| Compound | System | Method | Shortest bond from adsorbate As to surface Al [Å] | Largest change in As-H bond length on adsorption [Å] |
|---|---|---|---|---|
| AsH3 adsorbed on bare Al(111) | coverage 0.91 per nm², intact | r2SCAN+rVV10 | 2.74 | -0.004 |